Compound & Space group & Case & Method & Remark & Result & experimental value \\
\hline
ZrTiSi4 & C2/m & -1% biaxial strain in the (010) plane & PBEsol & - & cell volume per atom 15 Å³ per atom & - \\
cadmium tin oxide CdSnO$_2$ & P4mm, tetragonal & - & rev-vdW-DF2 & - & volumetric mass density 6.272 g cm⁻³; nearest-neighbor distance averaged over all atoms 2.224 angstrom; lattice parameter a 3.974 angstrom; lattice parameter c 4.411 angstrom; average distance from the O site to its 4 nearest neighbors 2.228 angstrom & - \\
yttrium bismuth aluminum oxide YBiAl$_2$O$_6$ & I-42m, tetragonal & - & r²SCAN & doubtful & m$_h$* (harmonic average over directions) 1.339 m_e & - \\
Sc4InN5 & R-3m & - & PBEsol & - & lowest Γ-point phonon frequency excluding acoustic modes (imaginary reported as negative) 100.5 1/cm & - \\
La$_2$Ag$_2$ZnSn intermetallic & Pc, monoclinic & - & optB86b-vdW & - & electronic density of states near the Fermi level (within about 0.4 eV) 0.717 states/eV per atom & - \\
SnCd$_3$Se$_3$Te & Pm, monoclinic & on the lattice of SnGe3Se3Te & rVV10 & - & nearest-neighbor distance averaged over all atoms 2.846 angstrom; average distance from the Cd site to its 3 nearest neighbors 2.894 angstrom & - \\
Mo$_{11}$Fe$_2$Ni$_{13}$ intermetallic & R-3m, rhombohedral & - & PBE & - & cell volume per atom 13 Å³ per atom & - \\
HfSc$_3$ intermetallic & P-6m2, hexagonal & - & PET-OMAD-S (machine-learned potential) & - & B$_0$ 57 GPa & - \\
Al$_3$B$_3$N$_5$As & Amm2, orthorhombic & - & PBE & - & computed bandgap 0.0 eV & - \\
HgMgS2 & P63mc & - & PET-OMAD-S (machine-learned potential) & - & ΔH$_f$ -0.8 eV per atom & - \\
L12 Pt$_3$Fe & - & - & r²SCAN & - & electronic density of states near the Fermi level (within about 0.2 eV) 0.740 states/eV per atom; Fermi velocity averaged over the Fermi surface 4.264 10⁵ m/s; spin polarisation near the Fermi level -23.71 %; largest local magnetic moment (spin contribution) 3.512 μ_B & ordered moment = 3.3 μB (Cu3Au type, for Fe, atomically ordered, neutron diffraction) \\
GaB$_2$N$_3$ & R32, rhombohedral & - & r2SCAN+D3(BJ) & - & ΔH$_f$ -0.6 eV per atom & - \\
lead zirconium tin oxide Pb$_2$ZrSnO$_6$ & P4mm, tetragonal & - & PBE & - & m$_e$* 0.42 m_e & - \\
CsBa$_2$PI$_2$ & P-6m2, hexagonal & on the lattice of CsBa2PBr2 & LDA & doubtful: differences from other cells or methods may come from unequal k-meshes, smearings or other settings & average electronic part of the relative permittivity 5.975; long-wavelength index of refraction (isotropic average) 2.444 & - \\
potassium scandium ruthenium oxide KScRu$_2$O$_6$ & P4/mmm, tetragonal & - & MACE-MPA-0 (machine-learned potential) & - & modulus of rigidity (Hill average) 20.82 GPa; polycrystalline Young's modulus (Hill) 60.22 GPa; second-order elastic constant C$_{11}$ 232.7 GPa; second-order elastic constant C$_{12}$ 145.5 GPa; second-order elastic constant C$_{13}$ 146.3 GPa; second-order elastic constant C$_{33}$ 386.0 GPa & - \\
GeBi$_2$Te$_4$ & - & sheet & r2SCAN+SOC & doubtful & work function Φ 5.2 eV & - \\
niobium chromium selenide Nb$_2$CrSe$_4$ & C2/m, monoclinic & - & GFN1-xTB (tight binding) & - & electronic density of states near the Fermi level (within about 0.2 eV) 1.731 states/eV per atom & - \\
H$_2$TaNbO$_6$ & R-3, rhombohedral & - & WC & - & cell volume per atom 9 Å³ per atom & - \\
CdO & Fm-3m & +1.6% uniaxial strain along [110] & r2SCAN0 & - & computed min. direct gap 2.877 eV & unstrained CdO (Fm-3m): smallest direct gap = 2.28 eV \\
ruthenium vanadium tungsten oxide RuV$_2$WO$_{10}$ & Pmn2$_1$, orthorhombic & +3% biaxial strain in the (001) plane, other dimensions held & r²SCAN & doubtful & strain energy E$_s$ 18.12 meV/atom & - \\
CuAl2-type Zr$_2$Rh & - & -2.25% biaxial strain in the (001) plane, other dimensions held & LAK & - & electronic density of states near the Fermi level (within about 0.2 eV) 1.185 states/eV per atom & - \\
Zr5CN4 & I4/m & - & revTPSS & - & density of states at the Fermi level 0.264 states/eV per atom & - \\
cobalt platinum nickel silicide CoPtNi$_2$Si$_4$ & Pm, monoclinic & +2% biaxial strain in the (010) plane & r²SCAN & - & computed bandgap 0.0 eV & - \\
hafnium nitride HfN & P6$_3$/mmc, hexagonal & - & LDA (VWN) & - & electronic density of states near the Fermi level (within about 0.2 eV) 0.378 states/eV per atom; Fermi velocity averaged over the Fermi surface 5.513 10⁵ m/s & - \\